Calculated properties

Crystal	System	Theory	γ_surf [J m⁻²]
delta1-molybdenum mononitride	(11-20) slab, d_slab = 10.0 Å	PET-OMAD-S (machine-learned potential)	2.09